DFT results

1. Al₅RhZr [P4/mmm], Zn on the Al site (12-fold site), doped with 10% zinc: PBEsol+DMFT long-time d-shell moment in the paramagnet (maximum over sites) 0.017 μ_B, maximum instantaneous local moment of a d shell 1.078 μ_B
2. orthorhombic MoB, (100)-oriented surface, 7.8-Å-thick slab: r²SCAN density of electronic states g(E) within roughly 0.2 eV on either side of the Fermi level 0.591 states/eV per atom
3. Au4InSn2 [Pbam], (010) surface, 15.6 Å film: r2SCAN+SOC density of electronic states g(E) within roughly 0.2 eV on either side of the Fermi level 0.337 states/eV per atom
4. Fe8Ga [I4/mmm]: HSE density of electronic states g(E) within roughly 0.4 eV on either side of the Fermi level 0.365 states/eV per atom, electron spin polarization in an energy window around EF -44.47 %, maximum site-projected spin moment 2.981 μ_B
5. Zn₂SrF₆ [P3̄1m]: HSE06+BSE lowest direct exciton binding energy 1.779 eV, lowest bright exciton energy 5.809 eV, refractive index at 589 nm including excitonic effects 1.530
6. B19 AuTi, (100)-oriented surface, 4.6-Å-thick slab: HSE work function φ 4.26 eV
7. Sn2Pb2GeSTe4 [Imm2]: DFT-LDA formation energy -0.30 eV atom⁻¹
8. Ga4TeSe3 [Pmn21]: HSE06+D3(BJ) theoretical maximum gap around the Fermi energy 1.090 eV, theoretical highest occupied to lowest unoccupied eigenvalue gap 1.090 eV
9. In₂Cu₄TiSc [P4/mmm]: GGA-PBEsol density of electronic states g(E) within roughly 0.4 eV on either side of the Fermi level 0.642 states/eV per atom
10. Mg2Sc2Pt3 [R-3m]: HSE theoretical band gap Eg 0.00 eV
11. V6GeSb [Pm-3]: MS-B86bl density of electronic states g(E) within roughly 0.4 eV on either side of the Fermi level 1.085 states/eV per atom
12. ordered AlAs₀.₈₇₅Sb₀.₁₂₅ [Cm], Pb on the Al site (site 5 of 8), site fraction 1/16: DFT-LDA (remark: doubtful) total magnetization of the cell 0.287 μ_B, maximum site-projected spin moment 0.056 μ_B
13. Mg2Sc6C [Fm-3m], B substituting for C, 1 in 4: HSE12s density of electronic states g(E) within roughly 0.4 eV on either side of the Fermi level 0.727 states/eV per atom
14. Al₂GaAs₃ [P3m1], (112̄0)-oriented surface, 4.0-Å-thick slab: GGA-PBEsol ionisation energy 5.52 eV
15. Nb3S4 [P63/m]: r2SCAN+SOC density of electronic states g(E) within roughly 0.4 eV on either side of the Fermi level 0.421 states/eV per atom
16. Pt₄CoFe₅ [Pmmm]: r²SCAN density of electronic states g(E) within roughly 0.4 eV on either side of the Fermi level 0.671 states/eV per atom, electron spin polarization in an energy window around EF -63.91 %, maximum site-projected spin moment 3.319 μ_B